Q: What does r²SCAN+rVV10 give for pyridine adsorbed on bare amorphous Al2O3 (coverage 0.90 per nm², intact) (remark: not checked against measurements; one small patch, and a learned potential made the glass; a bond of the surface opens)?
A: The adsorption energy (negative if bound) is -1.82 eV.

Task: estimate the HSE06 on r²SCAN geometries result for an O atom (bonded to 4 In; 2.70 Å from the defect) at interstitial H (charge -1; as H on metal; nearest metals In at 1.8 Å, In at 2.6 Å, In at 2.9 Å, In at 3.0 Å and In at 3.1 Å) in amorphous In-Ga-Zn-O (In:Ga:Zn = 10:1:1) (remark: such values missed their lab check; a learned potential made the glass; the structure isn't a minimum in HSE06; usually not the lowest form at this charge).
Answer: quadrupole coupling C_Q of ¹⁷O 1.20 MHz

Task: estimate the transition-state theory on r²SCAN+rVV10 result for Ru/Ag(111) (single adatom, 1.5% biaxial tensile strain) (remark: not checked against measurements; only a scale, as the barrier is under 3 kT).
Answer: rate per path of hopping in the easiest direction (25 °C) 3.1e+11 s⁻¹, rate per path of hopping in the easiest direction (100 °C) 4.4e+11 s⁻¹, rate per path of hopping in the easiest direction (250 °C) 6.4e+11 s⁻¹ and rate per path of hopping in the easiest direction (400 °C) 8e+11 s⁻¹

Task: estimate the r²SCAN result for a Si dangling bond (backed by three C) with B in place of the Si near the interface of nitrided SiO2 on the polar faces of 4H-SiC (0.7 Å into the 4H-SiC from interface 1, the Si face, (0001), of 4H-SiC against nitrided SiO2) (remark: one site in one model; one charge is only metastable; the same calculation in HSE06 missed its lab check).
Answer: transition level above valence band of 4H-SiC (0/-1) 2.78 eV and transition level above valence band of 4H-SiC (-1/-2) 3.36 eV

Task: estimate the RPBE at r²SCAN's lattice result for the Sc-F pair (Sc_Si–F_C) in 4H-silicon carbide (4H, q = -1, C1 defect symmetry).
Answer: bond length F-Si (at the defect) 1.638 Å

Q: What does r²SCAN molecular dynamics give for a recoiling O atom in HfO2 (monoclinic baddeleyite structure, axes a < b < c, β = 99°, bonded to 3 Hf, 192-atom cell at 0 K, kicked along [1 -0.98 0.34], 17° from pointing at a bonded neighbour, on a line that passes 0.6 Å from the Hf atom 2.0 Å ahead, one trajectory after a recoil of 42.8 eV) (remark: the pseudopotentials are a few % off in the closest collision)?
A: The kinetic energy of the struck atom (at 2.48 fs) is 36.86 eV, the kinetic energy of the struck atom (at 4 fs) is 21.33 eV, the kinetic energy of the struck atom (at 5.71 fs) is 8.41 eV, the kinetic energy of the struck atom (at 8.58 fs) is 26.64 eV, the kinetic energy of the struck atom (at 12.23 fs) is 27.89 eV and the kinetic energy of the struck atom (at 18.44 fs) is 22.67 eV.

Q: What does RPBE on r²SCAN geometries give for a primary knock-on gallium atom in cubic GaP (gallium phosphide) (F-43m, cubic) (single 9.95 eV recoil event, 4 P nearest neighbours, 144-atom supercell at 0 K, initial velocity ~3° from [-1-1-1] and 68° from the vector to one of those neighbours, aimed to miss the P atom 4.0 Å ahead by 2.1 Å) (remark: not checked against measurements)?
A: The energy stored in the relaxed damage is 5.65 eV.

Task: estimate the r²SCAN+rVV10 result for the reaction Hf-O + H2 → Hf-H + H-O of one molecule with one Hf-O bond in amorphous HfAl2O5 network (representative Hf–O bond of 2.11 Å, attacked Hf 8-coordinated by O, leaving O bonded to 2 Al and 1 Hf at 106° and 113° to the bond, transition state) (remark: a learned potential made the glass; other bonds change too; the attacked bond doesn't fully break).
Answer: imaginary wavenumber with the rest of the glass held still 263 cm-1, distance from the attacked Hf to the leaving O 2.35 Å, distance from the attacked Hf to the molecule's attacking H 1.90 Å, distance from the molecule's attacking H to the transferred H 1.09 Å and distance from the leaving O to the transferred H 1.13 Å